Task: estimate the r2SCAN result for an O atom (bonded to 2 In and 1 Zn; 2.78 Å from the defect) at an O vacancy holding one H (charge +1; as H on metal; the missing O was bonded to 1 In, 1 Ga and 2 Zn; nearest metals Ga at 1.9 Å, Zn at 2.0 Å, In at 2.5 Å, Zn at 2.6 Å and Zn at 3.3 Å) in amorphous 1:1:4 indium-gallium-zinc oxide (remark: such values missed their lab check; a learned potential made the glass).
Answer: ¹⁷O quadrupole coupling constant (C_Q) 5.20 MHz and quadrupolar asymmetry parameter ηQ 0.57

Task: estimate the LAK on r2SCAN geometries result for an O atom (bonded to 1 In, 1 Ga and 1 Zn at 1.81 to 2.06 Å) in InGaZnO4 (amorphous, low density, 4.75 g/cm³) (no defects, quench #6) (remark: such values missed their lab check; a learned potential made the glass).
Answer: ¹⁷O quadrupole coupling constant (C_Q) 5.83 MHz

Q: What does LAK on r2SCAN geometries give for an O atom (bonded to 2 In and 1 Ga; 3.90 Å from the defect) at interstitial H (charge -1; as a hydroxyl; nearest metals Ga at 2.3 Å, Zn at 2.3 Å, In at 2.6 Å, Ga at 2.8 Å and Ga at 3.0 Å) in amorphous In-Ga-Zn oxide (In:Ga:Zn = 1:2:1) (remark: such values missed their lab check; a learned potential made the glass; it may ionize in a larger cell; metals trap two of the electrons, and in HSE06 such forms are almost never as stable as charge +1)?
A: The ¹⁷O quadrupole coupling constant (C_Q) is 4.47 MHz.

Task: estimate the HSE06 on r2SCAN geometries result for an O atom (neighbours Zn at 2.01 Å (which has 4 O), In at 2.11 Å (5 O), In at 2.20 Å (5 O), In at 2.32 Å (4 O); 3.29 Å from the defect) at an O vacancy (charge 0; the missing O was bonded to 3 In; nearest metals In at 1.4 Å, In at 2.1 Å, In at 2.4 Å, In at 3.3 Å and In at 3.3 Å) in non-crystalline In-Zn oxide of metal composition In:Zn = 2:1 (remark: such values missed their lab check; a learned potential made the glass; the sign means little, as η is near 1).
Answer: ¹⁷O quadrupole coupling constant (C_Q) 1.66 MHz and quadrupolar asymmetry parameter ηQ 0.99

Q: What does HSE06 on r2SCAN geometries give for an O atom (bonded to 3 In and 1 Ga; 3.33 Å from the defect) at an O vacancy holding one H (charge +1; as H on metal; the missing O was bonded to 3 In and 1 Ga; nearest metals In at 1.9 Å, In at 2.2 Å, In at 2.6 Å, Ga at 2.7 Å and In at 3.8 Å) in amorphous 3:2:1 indium-gallium-zinc oxide (remark: such values missed their lab check; a learned potential made the glass)?
A: The ¹⁷O quadrupole coupling constant (C_Q) is 2.00 MHz.

Task: estimate the r2SCAN result for an O atom (bonded to 3 Ga at 1.86 to 1.89 Å) in amorphous In-Ga-Zn oxide (In:Ga:Zn = 2:2:1) (defect-free, quenched sample 4) (remark: such values missed their lab check; a learned potential made the glass).
Answer: ¹⁷O quadrupole coupling constant (C_Q) 4.11 MHz and quadrupolar asymmetry parameter ηQ 0.50

Task: estimate the r2SCAN result for an O atom (neighbours Ga at 1.86 Å (which has 4 O), Ga at 1.88 Å (4 O), Ga at 1.88 Å (4 O); 2.98 Å from the defect) at an O vacancy holding one H (charge +1; as H on metal; the missing O was bonded to 1 In, 1 Ga and 1 Zn; nearest metals Zn at 1.8 Å, In at 2.2 Å, Ga at 2.7 Å, Zn at 3.3 Å and Zn at 3.7 Å) in amorphous In-Ga-Zn oxide (In:Ga:Zn = 1:3:2) (remark: such values missed their lab check; a learned potential made the glass).
Answer: ¹⁷O quadrupole coupling constant (C_Q) 5.58 MHz and quadrupolar asymmetry parameter ηQ 0.23

Task: estimate the HSE06 on r2SCAN geometries result for an O atom (bonded to 1 In, 1 Ga and 2 Zn; 3.56 Å from the defect) at interstitial H (charge -1; as a hydroxyl; nearest metals Ga at 2.4 Å, Zn at 2.6 Å, Zn at 2.8 Å, In at 2.9 Å and Ga at 3.0 Å) in amorphous In-Ga-Zn oxide (In:Ga:Zn = 4:2:3) (remark: such values missed their lab check; a learned potential made the glass; metals trap two of the electrons, and in HSE06 such forms are almost never as stable as charge +1).
Answer: ¹⁷O quadrupole coupling constant (C_Q) 3.48 MHz

Task: estimate the HSE06 on r2SCAN geometries result for an O atom (bonded to 2 Ga and 2 Zn; to 2 Ga and 1 Zn without the defect; 3.12 Å from the defect) at an O vacancy holding two H (charge +2; as one H on metal and a hydroxyl; the missing O was bonded to 1 In and 2 Ga; nearest metals Ga at 1.6 Å, Ga at 2.0 Å, In at 2.6 Å, Ga at 3.2 Å and Ga at 3.3 Å) in amorphous 1:4:1 indium-gallium-zinc oxide (remark: such values missed their lab check; a learned potential made the glass).
Answer: ¹⁷O quadrupole coupling constant (C_Q) -3.94 MHz

Q: What does r2SCAN give for an O atom (bonded to 2 In and 1 Ga at 1.91 to 2.13 Å) in amorphous 4:1:1 indium-gallium-zinc oxide (no defects, quench #4) (remark: such values missed their lab check; a learned potential made the glass)?
A: The ¹⁷O quadrupole coupling constant (C_Q) is 4.57 MHz and the quadrupolar asymmetry parameter ηQ is 0.04.

Q: What does r2SCAN give for an O atom (bonded to 4 In; 3.32 Å from the defect) at an O vacancy holding one H (charge +1; as H on metal; the missing O was bonded to 3 In; nearest metals In at 1.9 Å, In at 2.3 Å, In at 2.4 Å, In at 3.4 Å and In at 4.0 Å) in In2O3 (amorphous) (remark: such values missed their lab check; a learned potential made the glass)?
A: The ¹⁷O quadrupole coupling constant (C_Q) is 2.66 MHz and the quadrupolar asymmetry parameter ηQ is 0.49.

Q: What does r2SCAN give for an O atom (bonded to 1 In and 2 Ga; 2.40 Å from the defect) at an O vacancy holding two H (charge 0; as two H on metals; the missing O was bonded to 2 In, 1 Ga and 1 Zn; nearest metals In at 1.8 Å, Ga at 2.1 Å, Zn at 2.4 Å, In at 2.4 Å and In at 3.4 Å) in amorphous 2:3:1 indium-gallium-zinc oxide (remark: such values missed their lab check; a learned potential made the glass)?
A: The ¹⁷O quadrupole coupling constant (C_Q) is 4.82 MHz and the quadrupolar asymmetry parameter ηQ is 0.52.